Calculated properties

r2SCAN on r2SCAN+rVV10 geometries run on a free-standing (001) film of 12 cation layers cut from polar orthorhombic (Pca21) HfO2, polar axis c, with 1 × (F⁻ added on the positive face and O replaced by F on the negative face) per 26 Å² cell (remark: not checked against measurements) finished: γ_surf (mean of both faces, relative to the crystal and free HF and H2O at 0 K) = 1.16 J m⁻², energy measured from bulk monoclinic (P21/c) and reservoirs of free HF and H2O at 0 K = 220.4 meV per cation, E_rel of the parent crystal (reference: bulk monoclinic P21/c) = 61.7 meV per cation, vacuum level difference between the polar faces (positive minus negative) = -0.40 eV
PBEsol on r2SCAN+rVV10 geometries run on vacuum-separated ZrO2 (-111) slab containing 5 cation layers and constructed from the monoclinic structure (space group P21/c), -1.5% in-plane biaxial strain, unpassivated (remark: not checked against measurements) finished: γ_surf (mean of both faces, relative to the equally strained crystal) = 1.03 J m⁻², formation energy from unstrained monoclinic (P21/c) bulk = 289.6 meV per cation, relative energy of the identically strained bulk counterpart (unstrained monoclinic P21/c bulk taken as zero) = 13.6 meV per cation, absolute difference in E_vac between the top and bottom surfaces = 0.00 eV
r2SCAN on r2SCAN+rVV10 geometries run on vacuum-separated Hf0.5Zr0.5O2 (-101) slab containing 8 cation layers and constructed from the monoclinic structure (space group P21/c), alternately stacked Hf and Zr planes, 2 Cl replacing one O at a coverage of 1 substitution(s) per 35 Å² cell on each face (remark: not checked against measurements) finished: γ_surf (mean of both faces, relative to the crystal and free HCl and H2O at 0 K) = 0.54 J m⁻², energy measured from bulk monoclinic (P21/c) and reservoirs of free HCl and H2O at 0 K = 146.9 meV per cation, oxygen-to-chlorine substitution energy of the bare film per O replaced by 2 Cl (reactant HCl, byproduct H2O, negative if favorable) = -2.166 eV, absolute difference in E_vac between the top and bottom surfaces = 0.00 eV
HSE06 on r2SCAN+rVV10 geometries run on free-standing brookite TiO2(100) slab with 6 cation layers, indices referred to a 9.2 × 5.4 × 5.1 Å cell, in-plane lattice parameters optimized, as-cut areas used, clean surfaces (remark: not checked against measurements) finished: γ_surf (mean of both faces) = 0.92 J m⁻², absolute difference in E_vac between the top and bottom surfaces = 0.00 eV
r2SCAN on r2SCAN+rVV10 geometries run on unsupported monoclinic θ-Al2O3(001) film (C2/m, 8 cation layers), indices based on a 11.8 × 2.9 × 5.6 Å unit cell, bare surfaces (remark: not checked against measurements) finished: γ_surf (mean of both faces) = 2.08 J m⁻², energy relative to the bulk α (corundum, R-3c) phase = 332.0 meV per cation, energy of the crystal that it was cut from relative to the bulk α (corundum, R-3c) phase = 54.6 meV per cation, absolute difference in E_vac between the top and bottom surfaces = 0.00 eV